Computed values

Within PBEsol, neutral Al on the As site (site 7 of 7) in ordered In₀.₃₇₅Al₀.₆₂₅P₀.₁₂₅As₀.₈₇₅ (Cm, no. 8) (pure-element reservoirs, 48-atom supercell) is found to have a formation energy of 3.56 eV.

A neutral Te vacancy in Cd4Hg2Se5Te (P3m1) (48-atom cell, from the pure elements) was studied in HSE06 (remark: doubtful: it includes the strain energy of another functional's geometry), where its formation energy equals 2.51 eV.

Within r²SCAN+rVV10, a neutral Rh monovacancy in Rh₄NiZnIn₂ (P4/mmm, no. 123) (pure-element reservoirs, 32-atom supercell) is found to have a formation energy of 1.00 eV.

Within r²SCAN, a neutral V-on-Zn antisite in VMn2Zn (P4/mmm) (32-atom cell, from the pure elements) (remark: doubtful) is found to have a formation energy of -0.05 eV.

Neutral Nb on the Sc site in ScNbCo₄ (F4̄3m, no. 216) (pure-element reservoirs, 24-atom supercell) was studied in r²SCAN (remark: doubtful: the cells may be in different spin or electronic states, so their differences needn't come from the stated change), where its formation energy equals -1.47 eV.

Neutral As on the Ga site (site 1 of 3) in ordered In₀.₁₂₅Ga₀.₃₇₅Al₀.₅As (Pm, no. 6) (pure-element reservoirs, 32-atom supercell) was studied in PET-OMat-S (machine-learned potential), where its formation energy equals 1.69 eV.

Within HSE06, a neutral Ta vacancy (site 1 of 3) in HfTa3N6 (P21/m) (40-atom cell, from the pure elements) (remark: doubtful: it includes the strain energy of another functional's geometry) is found to have a formation energy of 6.76 eV.

A neutral O monovacancy in Ba₂LaRuO₆ (R3̄, no. 148) (pure-element reservoirs, 30-atom supercell) was studied in SevenNet-l3i5 (machine-learned potential) (remark: not the ground state), where its formation energy equals 3.33 eV.

A neutral Si monovacancy in YRhPtSi₂ (I4̄m2, no. 119) (pure-element reservoirs, 25-atom supercell) was studied in r²SCAN, where its formation energy equals 2.39 eV.

A neutral O monovacancy (next to 1 Hf and 2 Sn) in HfSnO₄ (I4̄m2, no. 119) (pure-element reservoirs, 30-atom supercell) was studied in SCAN (remark: doubtful: it includes the strain energy of another functional's geometry), where its formation energy equals 4.91 eV.

Within LDA, a neutral Al-on-P antisite (next to 4 In) in In4AlP3As2 (Imm2) (30-atom cell, from the pure elements) (remark: doubtful: it includes the strain energy of another functional's geometry) is found to have a formation energy of 2.39 eV.

Neutral As on the Zr site in ordered Zr₀.₅Ti₀.₅As (R3m, no. 160) (pure-element reservoirs, 28-atom supercell) was studied in r²SCAN, where its formation energy equals 3.47 eV.